DFT results

gaseous InH3(NMe3), name: trihydrido(trimethylamine)indium
functional: PBE0-D3(BJ)//ωB97X-D3(BJ)
remark: not checked against measurements; the ion is at best metastable; a dipole-bound anion wouldn't show in this basis
adiabatic electron affinity EA_ad (anion fragments into a weakly bound complex): -0.14 eV